one Ar atom on free-standing graphene with a divacancy whose 4 rim atoms are replaced by O | transition-state theory on r2SCAN+rVV10 (remark: not checked against measurements; rough, by a factor of ten or more; no tunnelling) | log10 of the through-sheet barrier-crossing rate (s⁻¹ per pore, from the gas phase at 1 bar, 25 °C) -91.6 | log₁₀ of the preexponential factor A in s⁻¹ for crossing the membrane, per opening, from gas at 25 °C and 1 bar 5.3 | log10 of the through-sheet barrier-crossing rate (s⁻¹ per pore, from the gas phase at 1 bar, 400 °C) -37.4 | log₁₀ of the preexponential factor A in s⁻¹ for crossing the membrane, per opening, from gas at 400 °C and 1 bar 5.5
single N atom on a pristine freestanding hexagonal SiO₂ bilayer | transition-state theory on RPBE-D3(0) on r2SCAN+rVV10 geometries (remark: not checked against measurements; the atom probably desorbs more easily than it passes; rough, by a factor of ten or more; no tunnelling) | decimal logarithm of the 25 °C crossing rate in s⁻¹ over the through-sheet barrier from the as-landed state 3.5 | decimal logarithm of the 400 °C crossing rate in s⁻¹ over the through-sheet barrier from the as-landed state 7.6